HSE06 on r2SCAN geometries predicts that an O atom (bonded to 4 Zn; 3.15 Å from the defect) at interstitial H (charge +1; as a hydroxyl; nearest metals Zn at 2.6 Å, Zn at 2.6 Å, Zn at 2.7 Å, Zn at 3.1 Å and Ga at 3.4 Å) in amorphous Ga-Zn mixed oxide with a molar Ga-to-Zn ratio of 1:5 (remark: such values missed their lab check; a learned potential made the glass; includes a lasting rearrangement of the glass; the sign means little, as η is near 1) has a ¹⁷O C_Q of -1.85 MHz.